Calculated properties

* low-density a-InGaZnO4 (ρ = 4.75 g/cm³), In atom (with a share of the trapped electrons; neighbours O at 2.11, 2.18, 2.19 and 2.39 Å; nearest metal In at 2.72 Å; 3.56 Å from the defect) at interstitial H (charge -1; as a hydroxyl; nearest metals Ga at 2.4 Å, Zn at 2.6 Å, In at 2.8 Å, Zn at 3.3 Å and Zn at 3.4 Å): r²SCAN (remark: a learned potential made the glass; metals trap two of the electrons, and in HSE06 such forms are almost never as stable as charge +1; includes a lasting rearrangement of the glass) change in atomic-sphere s occupancy Δns (same atom, with the defect minus without) 0.14